formula  symmetry  theory  result
orthorhombic Y$_{2}$NiIn$_{2}$Sn$_{4}$  Cmmm  r²SCAN+rVV10  γ (most stable face and termination) 0.79 J m⁻²
cubic Y$_{4}$RhAg  F-43m  DFT-r2SCAN  γ (most stable face and termination) 1.05 J m⁻²; work function ϕ of the energetically favoured termination of the easiest-to-form crystal face 3.07 eV
orthorhombic Ti$_{3}$Al$_{7}$  Cmmm  DFT-r2SCAN  γ (most stable face and termination) 1.37 J m⁻²; work function ϕ of the energetically favoured termination of the easiest-to-form crystal face 4.39 eV
Hf2SiAsTe2  P-4m2  r²SCAN+rVV10  γ (most stable face and termination) 0.20 J m⁻²; work function ϕ of the energetically favoured termination of the easiest-to-form crystal face 4.47 eV
cubic Re$_{3}$Ni  Pm-3m  DFT-r2SCAN  γ (most stable face and termination) 2.68 J m⁻²; work function ϕ of the energetically favoured termination of the easiest-to-form crystal face 5.41 eV
orthorhombic Sc$_{3}$CoC$_{4}$  Immm  DFT-r2SCAN  γ (most stable face and termination) 1.95 J m⁻²; work function ϕ of the energetically favoured termination of the easiest-to-form crystal face 2.00 eV
Sc3Sb2Te  Immm  r²SCAN+rVV10  γ (most stable face and termination) 0.68 J m⁻²; work function ϕ of the energetically favoured termination of the easiest-to-form crystal face 3.63 eV
m-tantalum trisulfide  -  r²SCAN+rVV10  γ (most stable face and termination) 0.20 J m⁻²; work function ϕ of the energetically favoured termination of the easiest-to-form crystal face 4.87 eV
Nb3Ge2  P4/mbm  DFT-r2SCAN  γ (most stable face and termination) 1.24 J m⁻²; work function ϕ of the energetically favoured termination of the easiest-to-form crystal face 4.75 eV
tetragonal ZrTaSb  I4/mmm  DFT-PBEsol  γ (most stable face and termination) 0.93 J m⁻²; work function ϕ of the energetically favoured termination of the easiest-to-form crystal face 4.24 eV
orthorhombic La$_{3}$Pd$_{4}$Si$_{4}$  Immm  DFT-r2SCAN  γ (most stable face and termination) 1.08 J m⁻²
orthorhombic Ca$_{3}$Cu$_{4}$Ge$_{4}$  Immm  r²SCAN+rVV10  γ (most stable face and termination) 0.94 J m⁻²; work function ϕ of the energetically favoured termination of the easiest-to-form crystal face 2.22 eV
hexagonal Nb$_{4}$GaGeC$_{2}$  P-6m2  DFT-r2SCAN  γ (most stable face and termination) 1.67 J m⁻²; work function ϕ of the energetically favoured termination of the easiest-to-form crystal face 5.58 eV
orthorhombic Sr$_{7}$In$_{3}$O$_{2}$  Cmmm  DFT-r2SCAN  γ (most stable face and termination) 0.48 J m⁻²; work function ϕ of the energetically favoured termination of the easiest-to-form crystal face 2.48 eV
RbTi3Te5  P6/mmm  r²SCAN+rVV10  γ (most stable face and termination) 0.17 J m⁻²
monoclinic HfZr$_{5}$N$_{6}$  C2/m  DFT-r2SCAN  γ (most stable face and termination) 1.58 J m⁻²; work function ϕ of the energetically favoured termination of the easiest-to-form crystal face 2.15 eV
cubic BaNbO$_{3}$  -  DFT-PBEsol  γ (most stable face and termination) 0.74 J m⁻²
tetragonal La$_{2}$Cu$_{2}$In  P4/mbm  r²SCAN+rVV10  γ (most stable face and termination) 0.99 J m⁻²; work function ϕ of the energetically favoured termination of the easiest-to-form crystal face 2.92 eV
orthorhombic Sc$_{5}$Te$_{2}$  Cmcm  r²SCAN+rVV10  γ (most stable face and termination) 0.56 J m⁻²; work function ϕ of the energetically favoured termination of the easiest-to-form crystal face 3.71 eV
tetragonal Sc$_{5}$GeTe$_{4}$  I4/m  DFT-r2SCAN  γ (most stable face and termination) 0.44 J m⁻²
UZrN2  R-3m  r²SCAN+rVV10  γ (most stable face and termination) 1.89 J m⁻²; work function ϕ of the energetically favoured termination of the easiest-to-form crystal face 2.48 eV
delta′-dititanium nitride  -  DFT-r2SCAN  γ (most stable face and termination) 2.06 J m⁻²; work function ϕ of the energetically favoured termination of the easiest-to-form crystal face 3.58 eV
hexagonal Zr$_{6}$ZnTe$_{2}$  P-62m  DFT-r2SCAN  γ (most stable face and termination) 0.70 J m⁻²; work function ϕ of the energetically favoured termination of the easiest-to-form crystal face 4.83 eV
orthorhombic MoCoB  Pnma  DFT-r2SCAN  γ (most stable face and termination) 3.26 J m⁻²; work function ϕ of the energetically favoured termination of the easiest-to-form crystal face 4.92 eV